Crystal  Symmetry  System  Theory  Remark  Result
tetragonal RuSc2Mg3  P4/mmm  -  GGA-PBEsol  -  volume per atom 20.6 Å^3/atom
tetragonal Cu2ZrNb  P4mm  -  MS-B86bl  -  volume per atom 16.1 Å^3/atom
tetragonal Ga2Mn2La  I4/mmm  -  GGA-PBEsol  not the ground state  lowest q = 0 optical phonon frequency ν_opt (minus sign if imaginary) 112.3 cm-1
monoclinic Hg2Br3I  Cm  at 0.5 GPa  r2SCAN+D3(BJ)  -  volume per atom 32.9 Å^3/atom